DFT results

compound  case  functional  ⟨Dy–O⟩ [Å]  ⟨Dy–N⟩ [Å]  closest intermolecular F···H contact [Å]  shortest F···F contact between neighboring molecules [Å]  closest intermolecular F···C contact [Å]  closest intermolecular Dy···C contact [Å]
solid Dy(bipy)(hfac)3  molecular crystal, space group P21/c, 8 formula units per primitive cell, an ordered model of a disordered crystal  rev-vdW-DF2  2.339  2.502  2.26  2.68  2.99  4.37